Simulation summary

r2SCAN gives BaH6IrRb (F-43m) an E_form of -0.62 eV per atom.
rev-vdW-DF2 gives BrHS (P21) an E_form of -0.04 eV per atom.
r2SCAN gives ZnWO4 (P3121) an E_form of -2.06 eV per atom. Experiment gives ZnWO4 (P2/c) a formation enthalpy of -293 kcal/mol (298 K).
r2SCAN gives Ga5NpPt (P4/mmm) an E_form of -0.57 eV per atom.
r2SCAN predicts that AsAu7Ba (P4/nmm) has an E_form of -0.31 eV per atom.
r2SCAN+U+rVV10 gives Ba2Mn2O5 (Pbam) an E_form of -2.56 eV per atom.
r2SCAN gives Ni5Sb3Sr (Cmcm) an E_form of -0.37 eV per atom.
HSEsol gives CsNaCdTe2 (Cmme) an E_form of -0.96 eV per atom.
PBE predicts that BaPt2Si2 (P4/nmm) has an E_form of -0.82 eV per atom.
r2SCAN predicts that brownmillerite (C4AF) has an E_form of -2.86 eV per atom. In the lab, it shows a formation enthalpy of -5080 kJ/mol for Ca4Al2Fe2O10 (298 K).
r2SCAN predicts that Sc3Sn3Ti2 (P63/mcm) has an E_form of -0.64 eV per atom.
r2SCAN predicts that CsAg (Fm-3m) has an E_form of 0.17 eV per atom.
r2SCAN+U predicts that Cs2MnBr5 (P4/mmm) has an E_form of -1.53 eV per atom.
HSEsol gives BCdCuS3 (Cm) an E_form of -0.53 eV per atom.
PBE predicts that Au2Ge2Sr (I4/mmm) has an E_form of -0.50 eV per atom.
r2SCAN predicts that K2O6ReU (Fm-3m) has an E_form of -2.51 eV per atom.